distorted cubic TaN(100) without adsorbates, C atom (bonded to 3 H and C; one of 3 alike) of intact adsorbed GaEt3, surface concentration Γ = 0.65 nm⁻²; r²SCAN+rVV10 (remark: the thin slab distorts; the surface is metastable, as it has a lower form); C-H bond length (min) 1.09 angstrom; distance from C to its farthest bonded H neighbor 1.10 angstrom; interatomic distance between bonded C atoms 1.53 angstrom; vertical position with respect to the top non-H surface atom prior to adsorption 2.6 angstrom
hydroxyl-covered β-Ga2O3(010) slab with 5.8 terminal and 5.8 bridging OH per nm² of surface, C atom (in C4H13N2OSn; bonded to 3 H and N; one of 4 alike) of the adsorbed product of the step O-Sn(NMe2)3* + H2O → O-Sn(NMe2)2(OH)* + HNMe2 (earlier: Sn(NMe2)4 binds at O-H and loses NMe2 as HNMe2), surface concentration Γ = 0.73 nm⁻²; r²SCAN+rVV10 (remark: the product may have lower forms); C-H bond length (min) 1.09 angstrom; distance from C to its farthest bonded H neighbor 1.10 angstrom; C–N bond length 1.45 angstrom; vertical position with respect to the top non-H surface atom prior to adsorption 2.9 angstrom
SiO2(101) (α-cristobalite, single SiOH: 4.9 nm⁻²), C atom (in C9H17N2O3Zr; bonded to 3 H and N; one of 4 alike) of the adsorbed product of the step O-Zr(C5H5)(NMe2)2* + O3 → O-Zr(NMe2)2(C5H5O3)* (earlier: ZrCp(NMe2)3 binds at O-H and loses NMe2 as HNMe2), surface concentration Γ = 0.61 nm⁻²; r²SCAN+rVV10 (remark: the product may have lower forms); C-H bond length (min) 1.09 angstrom; distance from C to its farthest bonded H neighbor 1.10 angstrom; C–N bond length 1.46 angstrom; vertical position with respect to the top non-H surface atom prior to adsorption 2.4 angstrom
4H-SiC(0001) surface with one OH bonded to each topmost Si atom, C atom (bonded to 3 H and N; one of 8 alike) of intact adsorbed Zr(NMe2)4, surface concentration Γ = 1.02 nm⁻²; r²SCAN+rVV10 (remark: an idealized termination; at best metastable, as a reacted form is lower); C-H bond length (min) 1.09 angstrom; distance from C to its farthest bonded H neighbor 1.10 angstrom; C–N bond length 1.45 angstrom; vertical position with respect to the top non-H surface atom prior to adsorption 2.7 angstrom